Simulation summary

- SnGeSbGaTe5 (P3m1): optB86b-vdW (remark: doubtful: it includes the strain energy of another functional's geometry) ΔE_mix vs. P3m1 Ge₂SbGaTe₅ and P3m1 Sn₂SbGaTe₅ 2.974 meV per atom